Calculated properties

crystal	space group	system	method	remark	result
SiGe (F-43m) with a substitutional antimony concentration of 1.5×10²¹ cm⁻³ (6.25% of the germanium sublattice)	-	chemically ordered alloy, periodic neutral impurities, r2SCAN lattice of the undoped host, spin-orbit coupling neglected	HSE06 on r²SCAN geometries	not checked against measurements	cell volume times rms matrix element of the dopant potential between conduction states separated by 1.13 Å⁻¹ and lying 0.07 eV from the band edge 59 eV Å³
OH-terminated amorphous HfO2 (6.7 OH nm⁻²)	-	HfCl4 adsorbed on a full inhibitor layer of hexanethiol (bound by HexSH + OH* → C6H13S* + H2O; 4.2 per nm²), less one molecule per cell,, A = 1.19 nm² per cell	r²SCAN+rVV10	not checked against measurements; includes a rearrangement of the surface; one patch of a glass that a learned potential made	ΔE_ads for the molecularly adsorbed state (negative = stable) -1.92 eV
amorphous In-Ga-Zn oxide (In:Ga:Zn = 1:3:2)	-	Zn atom (bonded to 5 O; 3.26 Å from the defect) at an O vacancy holding one H (charge -1; as H on metal; the missing O was bonded to 1 In, 1 Ga and 1 Zn; nearest metals Zn at 1.5 Å, Ga at 1.6 Å, In at 2.4 Å, Ga at 3.1 Å and Zn at 3.3 Å)	DFT-r2SCAN	such values missed their lab check; a learned potential made the glass; the structure isn't a minimum in HSE06; metals trap two of the electrons, and in HSE06 such forms are almost never as stable as charge +1	⁶⁷Zn NMR quadrupolar coupling parameter C_Q 18.2 MHz; asymmetry parameter of the nuclear quadrupole interaction 0.80
Ti(CH3C(CH2)CH3)(CH3)Cl2 adsorbed on the Al-terminated Al3Ti(110) surface	-	-	optB88-vdW//rev-vdW-DF2	the same calculation in rev-vdW-DF2 missed its lab check	formation energy referenced to solid Ti and gas-phase CH4, HCl and H2 -1.00 eV
the aqueous cleavage of the Si-N bond of Si(NHSiH3)3-NH2 (a cluster model of silicon nitride) by HF with acetic acid	-	3 further explicit waters, etchant at 1 mol/L, its parts already together, associative path	PBE0-D3(BJ)/SMD//B3LYP-D4	this method missed its lab check	free energy of the pre-reaction complex with respect to the isolated reactants at 25 °C -17.5 kJ/mol; Gibbs free energy of the first transition state (Si-F bond formation) relative to the separated reactants at 25 °C 11.6 kJ/mol; G(adduct intermediate) − G(separated reactants) at 25 °C -40.7 kJ/mol; free energy of the second transition state (Si–N bond breaking) relative to the isolated reactants at 25 °C -10.4 kJ/mol; ΔG_PC relative to isolated reactants (T = 25 °C) -70.2 kJ/mol
InGaZnO4 in the amorphous state	-	In atom (bonded to 6 O; 3.98 Å from the defect) at an O vacancy holding one H (charge -1; as H on metal; the missing O was bonded to 3 In and 1 Ga; nearest metals Ga at 1.5 Å, Zn at 1.9 Å, Ga at 2.2 Å, Zn at 3.2 Å and Ga at 3.3 Å)	DFT-r2SCAN	not checked against measurements; a learned potential made the glass; metals trap two of the electrons, and in HSE06 such forms are almost never as stable as charge +1; without the cell's charged background, about 0.2 eV higher per unit of positive charge; with the core hole its sign may differ	initial-state In 1s core-level shift (CLS) from the mean In binding energy in the defect-free film -0.26 eV; initial-state In 1s core-level shift (CLS) from the same atom's binding energy in the pristine structure -0.26 eV
solid C3H12BN (SMILES [BH3-][N+](C)(C)C)	-	molecular crystal, space group R3m, 1 formula unit per primitive cell	rev-vdW-DF2	-	dens. 0.901 g/cc; lattice constant a 8.937 Å; lattice constant c 5.832 Å; lowest Γ-point optical phonon wavenumber 38 cm^-1
Rh	Fm-3m	Li migration by the vacancy mechanism, on Rh's site, paired with a vacancy of Rh	RPBE on r²SCAN geometries	the same calculation in r2SCAN missed its lab check on differences between solutes	intrinsic diffusion activation energy (equilibrium vacancies) 3.24 eV; extrinsic diffusion activation energy (fixed vacancy concentration) 1.48 eV
Cl⁻ formation from gaseous SnClBr3 by electron-induced ion-pair dissociation, leaving SnBr3⁺	-	-	ωB97M-V//ωB97X-D3(BJ)	not checked against measurements	minimum energy thermochemically required for the reaction at 0 K 8.16 eV
(110) surface of molybdenum with a 2×1 superstructure of oxygen in threefold hollows at half-monolayer coverage	-	C atom (in C3H3N2; bonded to H, C and N; one of 2 alike) of reacted imidazole (split into C3H3N2 (on Mo) and H (on Mo)), at a coverage of 0.89/nm²	r²SCAN on r²SCAN+rVV10 geometries	other products may be lower	ground-state Bader charge of C 0.45 e; Bader charge of C with the core hole (hole charge included) -0.82 e; increase in the adsorbate's Bader electron population with the core hole (an overestimate of the charge transfer) 0.59; range of initial-state C 1s core-level shifts among like atoms (max − min) 0.35 eV
CF4/NiSi(010) adsorption system, bare substrate, Pnma axes with b < a and b < c	-	non-dissociative adsorption, θ = 0.89 nm⁻²	r²SCAN+rVV10	not checked against measurements; the thin slab distorts; the surface is metastable, as it has a lower form	E_ad (negative values indicate attraction to the surface) -0.21 eV
rock-salt TiN	Fm-3m	Ag on Ti's site next to a vacancy of Ti, in the lowest form on its migration path	DFT-r2SCAN	a rival form or path lies close; not checked against measurements	minimum principal component of the elastic dipole tensor (positive = expansive) 4.2 eV; P_2, elastic dipole tensor eigenvalue with P_1 ≤ P_2 ≤ P_3 (positive for expansion) 6.1 eV; largest eigenvalue of the defect force-dipole tensor (positive when the defect expands the lattice) 10.3 eV